DFT results

DFT-r2SCAN gives Ca2Rh(1 0 0) surface (I4/mcm) (10.4-Å-thick slab) a density of states within about 0.2 eV of the Fermi level of 0.512 states/eV per atom.
BEEF-vdW gives the (010) surface of RhNbO4 (P2/c) (11.4 Å film) (remark: doubtful: it includes the strain energy of another functional's geometry) a surface energy of 1.33 J/m2.
DFT-HSE06 predicts that FeH3Na(11-20) surface (P6_3/mmc) (10.0-Å-thick slab) (remark: doubtful: the run may have ended in a false, metastable or unconverged electronic or spin state) has a density of states within about 0.2 eV of the Fermi level of 0.075 states/eV per atom, a spin polarisation near the Fermi level of -8.02 % and a largest spin moment on one atom of 2.117 μB.
DFT-PBEsol gives Ni2SiZr(10-10) surface (P6_3/mmc) (10.2-Å-thick slab) a surface energy of 2.82 J/m2.
HSE06+D3(BJ) gives S7Sn4Te (Pm) an energy of formation of -0.53 eV/atom.
DFT-r2SCAN gives NbTaW6(0 1 0) surface (Imm2) (11.2-Å-thick slab) a density of states within about 0.2 eV of the Fermi level of 0.555 states/eV per atom.
HISS gives Ga6InP7 (R3m) a calculated widest gap near the Fermi level of 2.241 eV and a calculated gap between filled and empty levels of 2.241 eV.
TM gives Bi2SeTe2(0 1 0) surface (P2_1/m) (6.5-Å-thick slab) (remark: doubtful: it includes the strain energy of another functional's geometry) a surface energy of 0.38 J/m2.